First-principles data

Ti3Ru2NiGa2Al (#38) / rSCAN (remark: doubtful: it includes the strain energy of another functional's geometry) / formation energy: -0.62 eV per atom
intermetallic CaAu2GaAl (#129), neutral Au vacancy defect (4-fold site), cell size N_atoms = 30 / PBEsol / density of states within about 0.4 eV of the Fermi level: 0.441 states/eV per atom
BaPtBi3 (Pmn21) / HSE06 / calculated band gap: 0.00 eV
AgBS2 (001) (#4), 14.2 Å thick film / HISS / ionization energy: 6.40 eV
ordered Ga0.8Al0.2P0.2Sb0.8 (100) (#44), 8.5 Å thick film / optPBE-vdW / ionization energy: 4.73 eV
ordered In0.75Ga0.25Se (#6), nanosheet, 2-layer / PBEsol+D3 / calculated band gap: 1.01 eV
TaNi4Al5 (P4/mmm), (110) surface, 6.0 Å film / r2SCAN / work function: 4.67 eV
Ti2GeN (#166), Si-on-Ge substitution, 1 out of 7 / r²SCAN+SOC / density of states within about 0.4 eV of the Fermi level: 0.646 states/eV per atom
RuBiAs (P21/c), (010) surface, 12.9 Å film / HSE06 / density of states within about 0.2 eV of the Fermi level: 0.383 states/eV per atom
Pb2Sn3HgTe6 (lead tin mercury telluride) (#2), neutral Sn on the Te site (next to 2 Hg, 1 Pb and 3 Sn), cell size N_atoms = 36 / PBEsol / density of states within about 0.4 eV of the Fermi level: 0.309 states/eV per atom
intermetallic Ti2Al (#189), neutral Ti vacancy defect (next to 6 Al and 6 Ti), cell size N_atoms = 36 / AM05 / density of states within about 0.4 eV of the Fermi level: 0.973 states/eV per atom
intermetallic Ta2WMo6 (#12) / r2SCAN / shortest distance between two atoms: 2.730 Å
ordered W0.5Mo0.5S1.5Se0.5 (#187), vanadium-on-W substitution (site 2 of 2), 1 out of 6 / PBEsol (remark: doubtful: it includes the strain energy of another functional's geometry) / substitution energy: -0.08 eV
3R-WS2 (#160), nanosheet, 3-layer / PET-MAD-S 1.6+D3(BJ) (machine-learned potential) / cleavage energy: 0.55 J/m²
BeZn2SeTe2 (11-20) (#156), 6.1 Å thick film / LDA / ionization energy: 5.75 eV
HfZrCTe (#186), neutral Te on the Hf site, cell size N_atoms = 32 / HSEsol / density of states within about 0.4 eV of the Fermi level: 0.227 states/eV per atom
NpSe3 (neptunium selenide) (#11) / r²SCAN+D3(BJ) / magnetic moment: 0.75 μB per atom
Y4FeGe8 (Pmm2) / r2SCAN / density of states within about 0.4 eV of the Fermi level: 0.409 states/eV per atom / spin polarisation near the Fermi level: -15.85 % / largest spin moment on one atom: 2.144 μB
VGe2O6 (C2/c) / HSE06 (remark: doubtful: it includes the strain energy of another functional's geometry) / formation energy: -1.93 eV per atom
ZrNbNiP (P21/m) / TM / density of states within about 0.2 eV of the Fermi level: 0.780 states/eV per atom
Cu2MoCl6 (copper molybdenum chloride) (#148), nanosheet, 2-layer / r²SCAN+D3(BJ) / work function: 6.03 eV
ZnSnO3 (zinc tin oxide) (#155), Ge-on-Sn substitution, 12.5% Ge doping / HSE06 / lattice constant a: 5.237 Å / lattice constant c: 14.12 Å / mean distance from the doped site to its 6 nearest neighbours: 1.928 Å / change in volume per atom: -1.713 %
Mn2Pd6Ag (C2/m), (001) surface, 7.8 Å film / PBEsol+DMFT (remark: not the ground state) / calculated band gap: 0.00 eV
CrMoAs2 (chromium molybdenum arsenide) (#26), (110) surface, 11.6 Å thick film / PBEsol / magnetic moment: 0.16 μB per atom